DFT results

At the HSE06@PBE level, CaIn2P2 (P63/mmc) shows a calculated lowest direct band-gap energy E_dir of 1.367 eV.